Simulation summary

P on O's site in monoclinic HfO2 (P21/c) (on the O site with 3 Hf neighbours at a mean 2.08 Å, net spin 1 μB at charge +6 and 0 μB at charge +5, in a metastable form at charge +5) was studied in DFT (r2SCAN) (remark: it has rearranged away from the named sites; one charge is never the lowest (negative U); an unsure charge correction; from an extrapolated curve; such values missed their lab check), where its lattice relaxation energy in charge state +6, starting from the relaxed structure of charge state +5 equals 1.87 eV.
The band of the symmetric Al-C stretch of CH3 bonded to Al (mixed with the rock of CH3 bonded to Al; one mode per cell) at the reacting site after the step Si-H* + AlMe3 → Si-AlMe2* + CH4 on (2×1)-reconstructed Si(100) surface with each dimer atom capped by a single H (lateral cell size 1.2 nm²) was studied in DFT-PBEsol (remark: the product may have lower forms), where its average bond length for the stretching mode equals 1.955 Å.
V_O near the a-HfO2/a-InGa3Zn2O8 interface (6.3 Å into the a-InGa3Zn2O8 from interface 1) was studied in TASK (remark: one site in one model; a metastable level in HSE06; the glass itself may hold the carrier; a nearby site is lower; a lower state of another sort isn't counted; a lower structure may be missing; the same calculation in HSE06 missed its lab check), where its ε(+2/+1) − E_VBM, a-InGa3Zn2O8 equals 1.99 eV.
Within r2SCAN+rVV10, wurtzite GaN doped with 50% Sc on the cation sites ((0001)-oriented film at -1% biaxial strain, single Ga24Sc24N48 special quasirandom structure) (remark: this method missed its lab check) is found to have an ε∞ perpendicular to c of 5.85 and an ε∞ (E ∥ c) of 6.08.